First-principles data

Compound & Space group & System & Method & Remark & Result & expt. \\
\hline
Li$_{3}$LuAt$_{6}$ & #5 & - & r2SCAN+rVV10 & - & theoretical E$_{gap}$ 3.31 eV & - \\
Ca$_{3}$CdO$_{4}$ (calcium cadmium oxide) & #139 & - & DFT (r2SCAN) & without LO-TO splitting & ω$_{max}$(Γ) 394 cm-1 & - \\
Zn$_{2}$AlTaN$_{4}$ (zinc aluminum tantalum nitride) & #121 & - & hybrid DFT (HSE06) & - & formation energy -0.79 eV/atom & - \\
Hg-Zn-Tl compound HgZn$_{10}$Tl & #141 & - & DFT (r2SCAN) & - & net magnetic moment μ 0.00 μB/atom & - \\
CoNiGa2 & Fm-3m & - & r2SCAN+rVV10 & - & shear modulus 81 GPa; elastic modulus 210 GPa & - \\
ZnPt$_{2}$O$_{5}$ (zinc platinum oxide) & #62 & temperature: 300 & DFT (r2SCAN) & - & phonon thermal conductivity along the c axis at room temperature from r2SCAN Boltzmann transport calculations 3.93 W m⁻¹ K⁻¹ & - \\
CsGa$_{5}$Sb$_{6}$ (cesium gallium antimonide) & #134 & - & r2SCAN+rVV10 & - & net magnetic moment μ 0.00 μB/atom & - \\
CrCoB$_{8}$ (chromium cobalt boride) & #10 & (011) surface plane & DFT (r2SCAN) & - & surface energy γ 1.92 J m-2 & - \\
Li$_{2}$Cd$_{3}$GeTe$_{3}$Se$_{2}$S & #1 & bands: hse06, direction: fastest, kelvin: 300, field: 100, length: 50, deformation: 0.5 & ensemble Monte Carlo (on r2SCAN's valleys corrected by HSE06, with an input set by hand) & with an input chosen by hand & peak drift velocity v$_{p}$ of electrons 1.15 10⁷ cm/s; field strength at which the electron drift velocity rises to 90% of its maximum 58 kV/cm; threshold field E$_{th}$ for peak electron velocity 79 kV/cm; percentage fall in electron velocity from its maximum on doubling the field 25 %; drift velocity of electrons in an electric field of 100 kV/cm 1.09 10⁷ cm/s; mean electron energy ⟨E⟩ (F = 100 kV/cm) 0.421 eV & - \\
TlSbTe$_{2}$ & #166 & - & DFT (r2SCAN) & - & ρ$_{calc}$ 7.05 g/cm³; energy above the convex hull of competing phases -24 meV per atom; cohesive energy (E$_{coh}$) 2.54 eV/atom & density = 7.34 g/cm³ (X-ray density) \\
spinel MgIn$_{2}$S$_{4}$ & - & carriers: electrons & hybrid DFT (HSE06) & - & minimum direct CB1–CB2 splitting near the CBM (HSE06, up to 5 eV) 0.01 eV & - \\
K2Ba2TeO6 & C2/c & - & r2SCAN0 & - & theoretical E$_{gap}$ 5.46 eV & - \\